Computed values

rhombohedral CsRb2Na3P2 (R-3m, #166), on the lattice of CsRb2Na3As2; HSE06; avg. NN distance r_NN: 3.119 Å; mean P-site bond distance (CN = 3): 2.799 Å
C40 VSi2 (P6222), +2.4% uniaxial strain along [11-20], other dimensions held; r²SCAN; avg. NN distance r_NN: 2.478 Å; minimum distance from Si to its nearest neighbors: 2.465 Å; longest Si bond length in the first coordination shell: 2.703 Å
monoclinic ScIn2GaN4 (C2/m, #12), +3% biaxial strain in the (010) plane, other dimensions held; r²SCAN; avg. NN distance r_NN: 2.238 Å; minimum distance from Ga to its nearest neighbors: 2.186 Å; longest Ga bond length in the first coordination shell: 2.337 Å
rhombohedral MgCu2S2 (R-3m, #166), on the lattice of MgCu2Se2; HSE06; avg. NN distance r_NN: 2.467 Å; mean S-site bond distance (CN = 7): 2.627 Å
CoAsS (P213), on the lattice of RhAsS; r²SCAN; avg. NN distance r_NN: 2.361 Å; mean Co-site bond distance (CN = 6): 2.425 Å
tetragonal Ru3LiSi2 (P4/mmm, #123), on the lattice of Ru3ZnSi2; r²SCAN; avg. NN distance r_NN: 2.489 Å; mean Li-site bond distance (CN = 14): 2.766 Å
CuAu-ordered CuInS2, +3% biaxial strain in the (110) plane, other dimensions held; HSE06; avg. NN distance r_NN: 2.431 Å; minimum distance from In to its nearest neighbors: 2.514 Å; longest In bond length in the first coordination shell: 2.514 Å
cubic CuLi (Pm-3m, #221), on the lattice of PdLi; r²SCAN; avg. NN distance r_NN: 2.563 Å; mean Cu-site bond distance (CN = 8): 2.563 Å